delafossite PdCoO₂, [1-100], [0001] shear strain component = +3%
functional: rev-vdW-DF2
DOS near E_F (about ±0.2 eV): 0.182 states/eV per atom
⟨v_F⟩: 4.791 10⁵ m/s
strain energy E_s: 1.645 meV atom⁻¹
shear stress τ: 1.733 GPa

Ni3In2 (P-3m1)
functional: RPA@r2SCAN
remark: doubtful: it includes the strain energy of another functional's geometry
formation enthalpy: 0.00 eV/atom

Föppl-structure LiO
functional: MACE-MPA-0 (machine-learned potential)
Voigt–Reuss–Hill shear modulus: 49.20 GPa
VRH Young's modulus: 122.6 GPa
elastic stiffness c11: 161.4 GPa
elastic stiffness c12: 57.97 GPa
elastic stiffness c13: 28.70 GPa
elastic stiffness c33: 170.3 GPa

C₂₂H₁₄N₂O₂S (C2/c, #15), under biaxial strain of +1.6% in the (100) plane
functional: SCC-DFTB+LJ (tight binding)
remark: doubtful
electron band mass: 9.32 m0

MoNi₇ (P-6m2, #187), under biaxial strain of -0.5% in the (0001) plane
functional: PET-OMat-S (machine-learned potential)
strain energy E_s: 0.732 meV atom⁻¹
average of the two in-plane principal stresses (tension taken as positive): -2.109 GPa

Ta₅Ru (Cmmm, #65)
functional: MACE-MPA-0 (machine-learned potential)
bulk modulus: 244 GPa

FeMnSb₂O₈ (Cmmm, #65)
functional: r2SCAN meta-GGA
magnetic moment per atom: 0.75 μB/atom

TiMo₂S₂Se₄ (P3m1, #156), pressure: 0.5 GPa
functional: rVV10
elastic stiffness c44: 18.12 GPa
isotropic Poisson ratio (VRH): 0.245

CaPdPb₄ (Cmcm, #63)
functional: PET-OMat-S (machine-learned potential)
bulk modulus: 42 GPa

GeIF₃ (Cmc2₁, #36), pressure: 3 GPa
functional: PET-MAD-S 1.6+D3(BJ) (machine-learned potential)
volume: 18.7 Å³ per atom

Ti₂Nb₂WRu₃ (P4mm, #99), ordered P4mm structure with 17% unlike-atom pairs
functional: MS-PBEl
DOS near E_F (about ±0.4 eV): 0.586 states/eV per atom

BaPdF₅ (Immm, #71)
functional: r2SCAN meta-GGA
formation enthalpy: -2.66 eV/atom